Calculated properties

Compound	Space group	Theory	Remark	E_mix (ref. Y₃NiCu₂Al₃ and Y₃NiLi₂Al₃, both P-62m) [meV atom⁻¹]
Y₃NiLiCuAl₃	P-62c	r2SCAN	doubtful: it includes the strain energy of another functional's geometry	9.259